Formula & Symmetry & Case & Functional & Remark & Result \\
\hline
Ta$_3$In$_2$Se$_6$ & R32 & (10$\bar{1}$1) face, 15.1 Å thick film & DFT (LDA) & - & average DOS within approximately ±0.2 eV of the Fermi level 0.321 states/eV per atom \\
BaIr$_4$Si$_4$ & I4/m & (001) face, 6.1 Å thick film & DFT (LDA) & doubtful: it includes the strain energy of another functional's geometry & surface energy per unit area 2.0 J/m^2 \\
Au$_2$GaSn$_2$ & Cmc2$_1$ & - & r2SCAN+rVV10 & - & atomic volume 24 A^3/atom \\
SrAg2In5 & - & (010) film, about 12 Å thick (on the ordered crystal's own axes), with Tl for the outermost In & DFT-HSE06 & - & calculated energy gap 0.0 eV \\
Ga$_3$AlAsSb$_3$ & Pmm2 & Mg atom occupying a Ga lattice site (next to 4 Sb), 1 out of 12 & DFT-r2SCAN & doubtful & energy of substitution 0.4 eV \\
AuIn$_3$ & Pmmn & (100) face, 10.4 Å thick film & DFT-r2SCAN & - & average DOS within approximately ±0.2 eV of the Fermi level 0.427 states/eV per atom \\
calcium squarate & I4$_1$/amd & (110) face, 9.7 Å thick film & rVV10 & doubtful: it includes the strain energy of another functional's geometry & surface energy per unit area 0.5 J/m^2 \\
Co$_4$PdAl$_5$ & P4/mmm & - & DFT-r2SCAN & - & calculated energy gap 0.0 eV \\
chalcopyrite magnesium silicon diphosphide & I$\bar{4}$2d & Sc atom occupying a Mg lattice site, 1 out of 16 & DFT-r2SCAN & - & energy of substitution 0.2 eV \\
dibarium trisilicate & P2$_1$/c & (100) face, 12.4 Å thick film & DFT-HSE06 & - & calculated energy gap 5.3 eV \\
InAl$_3$N$_2$As$_2$ & P3m1 & (11$\bar{2}$0) face, 9.1 Å thick film & DFT-PBEsol & - & calculated lowest direct band-gap energy E$_{dir}$ 0.176 eV \\
Ga2AlBN4 & P-42m & Ge substituting for B, 1 in 4 & DFT-HSE06 & doubtful: the cell isn't fully relaxed & calculated maximum bandgap in the neighbourhood of the Fermi energy 3.795 eV; calculated energy separation between the highest filled and lowest empty states 0.000 eV \\
Ag$_4$Cd$_2$SnGeS$_8$ & Pm & - & DFT-r2SCAN & - & atomic volume 24 A^3/atom \\
Mn2GeBr6 & C2/m & sheet, 1 layer & r2SCAN+SOC & - & CBM depth below vacuum 3.7 eV \\
Au$_3$AgCu$_2$ & P4/mmm & - & PET-OMat-S (machine-learned potential) & - & formation energy per atom -0.1 eV atom⁻¹ \\
CsSnSb & C2/m & (110) face, 8.4 Å thick film & WC & - & VBM depth below vacuum 3.5 eV \\